## Sn2Mn3Ta3 in P-6m2
revTPSS results
remark: doubtful: it includes the strain energy of another functional's geometry
E_f: 0.1 eV per atom